DFT results

Compound  Case  Method  Remark  Highest occupied energy level in the top half of the slab with respect to vacuum [eV]  Lowest unoccupied state in the upper half of the slab, referenced to the vacuum level [eV]
rearranged configuration of a-SiO2 with free surface OH after HCl adsorption at 5.5 molecules/nm²  1.45 nm² slab cell  HSE06//r²SCAN+rVV10  a rebuilt layer, which a real surface needn't reach; one patch of a glass that a learned potential made  -8.66  -2.06
HCl-dosed β-Si3N4(0001) with 6.0 nm⁻² OH and 6.0 nm⁻² NH, at HCl coverage 0.7 nm⁻²  1.50 nm² slab cell  HSE06//r²SCAN+rVV10  the starting surface has a lower form  -7.80  -1.57